First-principles data

1. orthorhombic SnGe3Te4 [Amm2]: vdW-DF (remark: doubtful: the cell and its end members may not have kept one structure) excess enthalpy over a mechanical mixture of I4/mmm GeTe and I4/mmm SnTe 12.72 meV atom⁻¹